Formula	Space group	Case	Functional	Remark	Result
orthorhombic ScRuSi	-	geometry optimized at the r²SCAN level, axis convention b < a < c	DFT-PBEsol	-	product ρλ of resistivity and mean free path (constant mean free path, along a) 23.1 ×10⁻¹⁶ Ω m²; product ρλ of resistivity and mean free path (constant mean free path, along b) 9.97 ×10⁻¹⁶ Ω m²; product ρλ of resistivity and mean free path (constant mean free path, along c) 13.2 ×10⁻¹⁶ Ω m²; product ρλ of resistivity and mean free path (constant mean free path, from the conductivity's mean over directions) 13.7 ×10⁻¹⁶ Ω m²
V2IrB2	Pnnm	r2SCAN structure, axes c < a < b	DFT-PBEsol	-	product ρλ of resistivity and mean free path (constant mean free path, along a) 20.6 ×10⁻¹⁶ Ω m²; product ρλ of resistivity and mean free path (constant mean free path, along b) 13.6 ×10⁻¹⁶ Ω m²; product ρλ of resistivity and mean free path (constant mean free path, along c) 9.58 ×10⁻¹⁶ Ω m²; product ρλ of resistivity and mean free path (constant mean free path, from the conductivity's mean over directions) 13.3 ×10⁻¹⁶ Ω m²
rhombohedral Li₂AgGe	#166	r2SCAN-relaxed structure	LAK	-	product ρλ of resistivity and mean free path (constant mean free path, along a) 17.1 ×10⁻¹⁶ Ω m²; product ρλ of resistivity and mean free path (constant mean free path, along c) 74.5 ×10⁻¹⁶ Ω m²; product ρλ of resistivity and mean free path (constant mean free path, from the conductivity's mean over directions) 23.1 ×10⁻¹⁶ Ω m²
9R Li	R-3m	-	TASK	not checked against measurements	product ρλ of resistivity and mean free path (constant mean free path, along a) 9.89 ×10⁻¹⁶ Ω m²; product ρλ of resistivity and mean free path (constant mean free path, along c) 9.67 ×10⁻¹⁶ Ω m²; product ρλ of resistivity and mean free path (constant mean free path, averaged over directions) 9.81 ×10⁻¹⁶ Ω m²
trigonal Ag₃O	#162	r2SCAN-relaxed structure	DFT (r2SCAN)	it has a gap, or nearly one, in some functional, so may be no metal	product ρλ of resistivity and mean free path (constant mean free path, along a) 71.0 ×10⁻¹⁶ Ω m²; product ρλ of resistivity and mean free path (constant mean free path, along c) 52.5 ×10⁻¹⁶ Ω m²; product ρλ of resistivity and mean free path (constant mean free path, from the conductivity's mean over directions) 63.5 ×10⁻¹⁶ Ω m²
hexagonal Mg₂Tl	#189	r2SCAN-relaxed structure	hybrid DFT (HSE06)	-	product ρλ of resistivity and mean free path (constant mean free path, along a) 20.6 ×10⁻¹⁶ Ω m²; product ρλ of resistivity and mean free path (constant mean free path, along c) 11.2 ×10⁻¹⁶ Ω m²; product ρλ of resistivity and mean free path (constant mean free path, from the conductivity's mean over directions) 16.1 ×10⁻¹⁶ Ω m²
tetragonal Pt₅ZnAs	#123	r2SCAN-relaxed structure	LAK	-	product ρλ of resistivity and mean free path (constant mean free path, along a) 14.7 ×10⁻¹⁶ Ω m²; product ρλ of resistivity and mean free path (constant mean free path, along c) 15.3 ×10⁻¹⁶ Ω m²; product ρλ of resistivity and mean free path (constant mean free path, from the conductivity's mean over directions) 14.9 ×10⁻¹⁶ Ω m²
tetragonal LuNi₂B₂C (lutetium nickel borocarbide)	#139	r2SCAN-relaxed structure	LAK	-	product ρλ of resistivity and mean free path (constant mean free path, along a) 9.76 ×10⁻¹⁶ Ω m²; product ρλ of resistivity and mean free path (constant mean free path, along c) 9.73 ×10⁻¹⁶ Ω m²; product ρλ of resistivity and mean free path (constant mean free path, from the conductivity's mean over directions) 9.75 ×10⁻¹⁶ Ω m²
tetragonal KIn₄	#139	r2SCAN-relaxed structure	DFT-PBEsol	-	product ρλ of resistivity and mean free path (constant mean free path, along a) 17.3 ×10⁻¹⁶ Ω m²; product ρλ of resistivity and mean free path (constant mean free path, along c) 45.2 ×10⁻¹⁶ Ω m²; product ρλ of resistivity and mean free path (constant mean free path, from the conductivity's mean over directions) 21.8 ×10⁻¹⁶ Ω m²
monoclinic Ca₆Cu₂Sn₇	#12	r2SCAN-optimized geometry with lattice parameters b < c < a	r2SCAN + spin-orbit coupling	-	product ρλ of resistivity and mean free path (constant mean free path, from the conductivity's mean over directions) 31.4 ×10⁻¹⁶ Ω m²
cubic Re₃As₇	#229	r2SCAN-relaxed structure	r2SCAN + spin-orbit coupling	-	product ρλ of resistivity and mean free path (constant mean free path) 65.6 ×10⁻¹⁶ Ω m²
HfCo6Ge6	P6/mmm	r2SCAN structure	DFT-PBEsol	-	product ρλ of resistivity and mean free path (constant mean free path, along a) 34.2 ×10⁻¹⁶ Ω m²; product ρλ of resistivity and mean free path (constant mean free path, along c) 7.92 ×10⁻¹⁶ Ω m²; product ρλ of resistivity and mean free path (constant mean free path, from the conductivity's mean over directions) 16.2 ×10⁻¹⁶ Ω m²
Nb5Ge3	P63/mcm	r2SCAN structure	DFT (r2SCAN)	-	product ρλ of resistivity and mean free path (constant mean free path, along a) 34.1 ×10⁻¹⁶ Ω m²; product ρλ of resistivity and mean free path (constant mean free path, along c) 20.7 ×10⁻¹⁶ Ω m²; product ρλ of resistivity and mean free path (constant mean free path, from the conductivity's mean over directions) 28.0 ×10⁻¹⁶ Ω m²
hexagonal CaAuBi	#186	r2SCAN-relaxed structure	DFT (r2SCAN)	without dispersion, so weakly bound layers or chains may lie too far apart; its Fermi surface is small, so slight doping could change this greatly	product ρλ of resistivity and mean free path (constant mean free path, along a) 147 ×10⁻¹⁶ Ω m²; product ρλ of resistivity and mean free path (constant mean free path, along c) 299 ×10⁻¹⁶ Ω m²; product ρλ of resistivity and mean free path (constant mean free path, from the conductivity's mean over directions) 177 ×10⁻¹⁶ Ω m²
Lu2Ni3Si5	Ibam	r2SCAN structure, axes c < a < b	r2SCAN + spin-orbit coupling	-	product ρλ of resistivity and mean free path (constant mean free path, along a) 32.6 ×10⁻¹⁶ Ω m²; product ρλ of resistivity and mean free path (constant mean free path, along b) 21.6 ×10⁻¹⁶ Ω m²; product ρλ of resistivity and mean free path (constant mean free path, along c) 19.2 ×10⁻¹⁶ Ω m²; product ρλ of resistivity and mean free path (constant mean free path, from the conductivity's mean over directions) 23.2 ×10⁻¹⁶ Ω m²
monoclinic Pd₇Se₂	#14	geometry optimized at the r²SCAN level, axis convention b < a < c	DFT (r2SCAN)	-	product ρλ of resistivity and mean free path (constant mean free path, from the conductivity's mean over directions) 24.7 ×10⁻¹⁶ Ω m²
rhombohedral Ni₃Pb₂S₂	#166	r2SCAN-relaxed structure	DFT-PBEsol	-	product ρλ of resistivity and mean free path (constant mean free path, along a) 40.0 ×10⁻¹⁶ Ω m²; product ρλ of resistivity and mean free path (constant mean free path, along c) 35.5 ×10⁻¹⁶ Ω m²; product ρλ of resistivity and mean free path (constant mean free path, from the conductivity's mean over directions) 38.4 ×10⁻¹⁶ Ω m²
monoclinic La₄B₄Cl₅	#12	r2SCAN-optimized geometry with lattice parameters b < c < a	hybrid DFT (HSE06)	-	product ρλ of resistivity and mean free path (constant mean free path, from the conductivity's mean over directions) 93.5 ×10⁻¹⁶ Ω m²
tetragonal KRh₂As₂	#139	r2SCAN-relaxed structure	DFT (r2SCAN)	-	product ρλ of resistivity and mean free path (constant mean free path, along a) 17.6 ×10⁻¹⁶ Ω m²; product ρλ of resistivity and mean free path (constant mean free path, along c) 147 ×10⁻¹⁶ Ω m²; product ρλ of resistivity and mean free path (constant mean free path, from the conductivity's mean over directions) 24.9 ×10⁻¹⁶ Ω m²
SrNi3Ge2	P63/mmc	-	TASK	not checked against measurements	product ρλ of resistivity and mean free path (constant mean free path, along a) 9.11 ×10⁻¹⁶ Ω m²; product ρλ of resistivity and mean free path (constant mean free path, along c) 149 ×10⁻¹⁶ Ω m²; product ρλ of resistivity and mean free path (constant mean free path, averaged over directions) 13.3 ×10⁻¹⁶ Ω m²
cubic TiBe	#221	r2SCAN-relaxed structure	LAK	-	product ρλ of resistivity and mean free path (constant mean free path) 29.2 ×10⁻¹⁶ Ω m²
hexagonal CaIn₂	#194	r2SCAN-relaxed structure	LAK	-	product ρλ of resistivity and mean free path (constant mean free path, along a) 62.1 ×10⁻¹⁶ Ω m²; product ρλ of resistivity and mean free path (constant mean free path, along c) 134 ×10⁻¹⁶ Ω m²; product ρλ of resistivity and mean free path (constant mean free path, from the conductivity's mean over directions) 75.6 ×10⁻¹⁶ Ω m²
D022-TiGa3	I4/mmm	r2SCAN structure	r2SCAN + spin-orbit coupling	-	product ρλ of resistivity and mean free path (constant mean free path, along a) 14.0 ×10⁻¹⁶ Ω m²; product ρλ of resistivity and mean free path (constant mean free path, along c) 15.1 ×10⁻¹⁶ Ω m²; product ρλ of resistivity and mean free path (constant mean free path, from the conductivity's mean over directions) 14.3 ×10⁻¹⁶ Ω m²
LuPtGe	Pnma	r2SCAN structure, axes b < a < c	r2SCAN + spin-orbit coupling	-	product ρλ of resistivity and mean free path (constant mean free path, along a) 24.3 ×10⁻¹⁶ Ω m²; product ρλ of resistivity and mean free path (constant mean free path, along b) 11.5 ×10⁻¹⁶ Ω m²; product ρλ of resistivity and mean free path (constant mean free path, along c) 29.1 ×10⁻¹⁶ Ω m²; product ρλ of resistivity and mean free path (constant mean free path, from the conductivity's mean over directions) 18.5 ×10⁻¹⁶ Ω m²
Pd5ZnP	P4/mmm	-	LAK	not checked against measurements	product ρλ of resistivity and mean free path (constant mean free path, along a) 17.2 ×10⁻¹⁶ Ω m²; product ρλ of resistivity and mean free path (constant mean free path, along c) 12.4 ×10⁻¹⁶ Ω m²; product ρλ of resistivity and mean free path (constant mean free path, averaged over directions) 15.3 ×10⁻¹⁶ Ω m²
cubic CaPd₃O₄	#223	r2SCAN-relaxed structure	DFT-PBEsol	it has a gap, or nearly one, in some functional, so may be no metal	product ρλ of resistivity and mean free path (constant mean free path) 90.4 ×10⁻¹⁶ Ω m²
cubic Li₂PdIn	#216	r2SCAN-relaxed structure	r2SCAN + spin-orbit coupling	-	product ρλ of resistivity and mean free path (constant mean free path) 9.08 ×10⁻¹⁶ Ω m²
cubic CaAu₅	#216	r2SCAN-relaxed structure	DFT (r2SCAN)	-	product ρλ of resistivity and mean free path (constant mean free path) 19.9 ×10⁻¹⁶ Ω m²
cubic Cu₂HfIn	#225	r2SCAN-relaxed structure	DFT (r2SCAN)	-	product ρλ of resistivity and mean free path (constant mean free path) 12.6 ×10⁻¹⁶ Ω m²
orthorhombic LaPd	#63	-	DFT (r2SCAN)	not checked against measurements	product ρλ of resistivity and mean free path (constant mean free path, along a) 13.0 ×10⁻¹⁶ Ω m²; product ρλ of resistivity and mean free path (constant mean free path, along b) 16.6 ×10⁻¹⁶ Ω m²; product ρλ of resistivity and mean free path (constant mean free path, along c) 9.26 ×10⁻¹⁶ Ω m²; product ρλ of resistivity and mean free path (constant mean free path, averaged over directions) 12.2 ×10⁻¹⁶ Ω m²
hexagonal HfRuP	-	r2SCAN-relaxed structure	DFT-PBEsol	-	product ρλ of resistivity and mean free path (constant mean free path, along a) 33.1 ×10⁻¹⁶ Ω m²; product ρλ of resistivity and mean free path (constant mean free path, along c) 7.69 ×10⁻¹⁶ Ω m²; product ρλ of resistivity and mean free path (constant mean free path, from the conductivity's mean over directions) 15.8 ×10⁻¹⁶ Ω m²
orthorhombic LaAu	#63	r²SCAN geometry, a < c < b setting	hybrid DFT (HSE06)	-	product ρλ of resistivity and mean free path (constant mean free path, along a) 15.8 ×10⁻¹⁶ Ω m²; product ρλ of resistivity and mean free path (constant mean free path, along b) 18.1 ×10⁻¹⁶ Ω m²; product ρλ of resistivity and mean free path (constant mean free path, along c) 19.9 ×10⁻¹⁶ Ω m²; product ρλ of resistivity and mean free path (constant mean free path, from the conductivity's mean over directions) 17.8 ×10⁻¹⁶ Ω m²